Calculated properties

With ωB97M-V/C-PCM//B3LYP-D4, we obtain for H2O2 + AlCl2(AsH2)(H2O) → H2O + AlCl2(OAsH2)(H2O) (in water) (1 M undissociated species in pure water, implicit solvent only) (remark: checked against only a few measurements) a ΔrG(25 °C) of -381.1 kJ mol⁻¹.

With PBE0-D3(BJ)/SMD//B3LYP-D4, we obtain for the aqueous reaction S(O)2(OH)(OOH) + H16Si10 (SMILES [SiH2]1[SiH]2[SiH2][SiH]3[SiH2][SiH]1[SiH2][SiH]([SiH2]2)[SiH2]3) → H2SO4 + H16OSi10 (SMILES O[Si]12[SiH2][SiH]3[SiH2][SiH]([SiH2][SiH]([SiH2]3)[SiH2]1)[SiH2]2) (1 M undissociated species in pure water, implicit solvent only) (remark: checked against only a few measurements) a ΔrG(25 °C) of -411.1 kJ mol⁻¹.

Calculations on the aqueous reaction CH3C(O)OOH + Ge(GeH3)2(OGeH3)2 → CH3COOH + Ge(GeH3)(OGeH3)3 (undissociated molecules at 1 mol/L in pure water, no explicit solvent) with PBE0-D3(BJ)/SMD//B3LYP-D4 (remark: checked against only a few measurements) yield a ΔrG(25 °C) of -361.9 kJ mol⁻¹.

With ωB97M-V/SMD//B3LYP-D4, we obtain for the aqueous reaction HBr + AlCl2(AsH2)(H2O) → AsH3 + AlBrCl2(H2O) (undissociated molecules at 1 mol/L in pure water, no explicit solvent) (remark: checked against only a few measurements) a ΔrG(25 °C) of -106.5 kJ mol⁻¹ and an electronic reaction energy ΔE of -105.1 kJ mol⁻¹.

With r2SCAN-D4/SMD//B3LYP-D4, we obtain for HOCl + SiH(OH)(SiH3)2 → HCl + SiH(OH)(SiH3)(OSiH3) (in water) (1 M undissociated species in pure water, implicit solvent only) (remark: checked against only a few measurements) a ΔrG(25 °C) of -432.7 kJ mol⁻¹.

With ωB97M-V/SMD//B3LYP-D4, we obtain for NH2OH + SiH(GeH3)3 → Si(GeH3)3(ONH2) + H2 (in water) (1 M undissociated species in pure water, implicit solvent only) (remark: checked against only a few measurements) a ΔrG(25 °C) of -32.6 kJ mol⁻¹ and an electronic reaction energy ΔE of -31.0 kJ mol⁻¹.

Calculations on the reaction in water with HF and SnF3(OSi(OH)3) as reactants and Si(OH)4 and SnF4 as products (1 M undissociated species in pure water, implicit solvent only) with r2SCAN-D4/SMD//B3LYP-D4 (remark: checked against only a few measurements; the continuum hydrates HF too weakly) yield a ΔrG(25 °C) of -16.4 kJ mol⁻¹.

Calculations on the aqueous reaction HF + H4F2N2Si2 (SMILES F[Si]1(F)N[SiH2]N1) → SiF3(NHSiH2NH2) (1 M undissociated species in pure water, implicit solvent only) with ωB97M-V/C-PCM//B3LYP-D4 (remark: checked against only a few measurements) yield a ΔrG(25 °C) of -122.6 kJ mol⁻¹.

Calculations on H2O2 + Ge(OH)3(NHGeF3) → GeF3(OOH) + Ge(OH)3(NH2) (in water) (1 M undissociated species in pure water, implicit solvent only) with PBE0-D3(BJ)/SMD//B3LYP-D4 (remark: checked against only a few measurements) yield a ΔrG(25 °C) of 30.9 kJ mol⁻¹.

With LC-ωPBE-D3(BJ)/SMD//B3LYP-D4, we obtain for the aqueous reaction CH3C(O)OOH + H16GeSi9 (SMILES [SiH2]1[SiH]2[SiH2][SiH]3[SiH2][SiH]1[SiH2][SiH]([SiH2]2)[GeH2]3) → CH3COOH + H16GeOSi9 (SMILES [O]1[GeH2][SiH]2[SiH2][SiH]3[SiH2][SiH]1[SiH2][SiH]([SiH2]3)[SiH2]2) (1 M undissociated species in pure water, implicit solvent only) (remark: checked against only a few measurements) a ΔrG(25 °C) of -388.7 kJ mol⁻¹.

Calculations on HF + SiF3(SiH2PH2) → SiF4 + SiH3(PH2) (in water) (1 M undissociated species in pure water, implicit solvent only) with PBE0-D3(BJ)/SMD//B3LYP-D4 (remark: checked against only a few measurements; the continuum hydrates HF too weakly) yield a ΔrG(25 °C) of -111.3 kJ mol⁻¹.

Calculations on the aqueous reaction HCl + Zn(OH)(TeH)(H2O)2 → ZnCl(OH)(H2O)2 + TeH2 (undissociated molecules at 1 mol/L in pure water, no explicit solvent) with ωB97M-V/C-PCM//B3LYP-D4 (remark: checked against only a few measurements) yield a ΔrG(25 °C) of -30.7 kJ mol⁻¹.

Calculations on the aqueous reaction NH2OH + SiF(OH)2(CH2SiH3) → SiH3(CH3) + SiF(OH)2(ONH2) (undissociated molecules at 1 mol/L in pure water, no explicit solvent) with PBE0-D3(BJ)/SMD//B3LYP-D4 (remark: checked against only a few measurements) yield a ΔrG(25 °C) of -68.3 kJ mol⁻¹.

Calculations on HCl + Ge(OH)(GeH3)2(OGeH3) → GeH3(OH) + GeCl(OH)(GeH3)2 (in water) (1 M undissociated species in pure water, implicit solvent only) with PBE0-D3(BJ)/SMD//B3LYP-D4 (remark: checked against only a few measurements) yield a ΔrG(25 °C) of -57.6 kJ mol⁻¹.

With PBE0-D3(BJ)/SMD//B3LYP-D4, we obtain for H2O + ZrF3(NH2) → NH3 + ZrF3(OH) (in water) (1 M undissociated species in pure water, implicit solvent only) (remark: checked against only a few measurements) a ΔrG(25 °C) of -69.6 kJ mol⁻¹.

Calculations on the aqueous reaction HOCl + SiH2(OH)(PH2) → HCl + SiH2(OH)(OPH2) (undissociated molecules at 1 mol/L in pure water, no explicit solvent) with LC-ωPBE-D3(BJ)/SMD//B3LYP-D4 (remark: checked against only a few measurements) yield a ΔrG(25 °C) of -309.0 kJ mol⁻¹.

Calculations on Si(OH)3(SiH2CH3) + HF → SiH3(CH3) + SiF(OH)3 (in water) (1 M undissociated species in pure water, implicit solvent only) with r2SCAN-D4/SMD//B3LYP-D4 (remark: checked against only a few measurements; the continuum hydrates HF too weakly) yield a ΔrG(25 °C) of -164.8 kJ mol⁻¹.

Calculations on NH2OH + Ge(SiH3)4 → Ge(ONH2)(SiH3)3 + SiH4 (in water) (1 M undissociated species in pure water, implicit solvent only) with PBE0-D3(BJ)/SMD//B3LYP-D4 (remark: checked against only a few measurements) yield a ΔrG(25 °C) of 37.7 kJ mol⁻¹.

Calculations on H2O + GeF2(OH)(GeH3) → GeH4 + GeF2(OH)2 (in water) (1 M undissociated species in pure water, implicit solvent only) with ωB97M-V/C-PCM//B3LYP-D4 (remark: checked against only a few measurements) yield a ΔrG(25 °C) of 3.1 kJ mol⁻¹.

With PBE0-D3(BJ)/SMD//B3LYP-D4, we obtain for HF + Hf(OH)3(NH2) → NH3 + HfF(OH)3 (in water) (1 M undissociated species in pure water, implicit solvent only) (remark: checked against only a few measurements; the continuum hydrates HF too weakly) a ΔrG(25 °C) of -122.3 kJ mol⁻¹.

Calculations on S(O)2(OH)(OOH) + SiH(OSiH3)3 → H2SO4 + Si(OH)(OSiH3)3 (in water) (1 M undissociated species in pure water, implicit solvent only) with PBE0-D3(BJ)/SMD//B3LYP-D4 (remark: checked against only a few measurements) yield a ΔrG(25 °C) of -458.7 kJ mol⁻¹.

Calculations on the reaction SiF3(Ge(SiH3)3) + H2O2 → SiF3(OGe(SiH3)3) + H2O in water (1 M undissociated species in pure water, implicit solvent only) with PBE0-D3(BJ)/SMD//B3LYP-D4 (remark: checked against only a few measurements) yield a ΔrG(25 °C) of -423.2 kJ mol⁻¹.

With ωB97M-V/SMD//B3LYP-D4, we obtain for the reaction H3PO4 + SiF(OH)2(CH2SiH3) → SiH3(CH3) + SiF(OH)2(OP(O)(OH)2) in water (1 M undissociated species in pure water, implicit solvent only) (remark: checked against only a few measurements) a ΔrG(25 °C) of -77.2 kJ mol⁻¹ and an electronic reaction energy ΔE of -81.6 kJ mol⁻¹.

Calculations on NH2OH + SiH2(OH)(PH2) → SiH2(OH)(ONH2) + PH3 (in water) (1 M undissociated species in pure water, implicit solvent only) with ωB97M-V/C-PCM//B3LYP-D4 (remark: checked against only a few measurements) yield a ΔrG(25 °C) of -79.6 kJ mol⁻¹.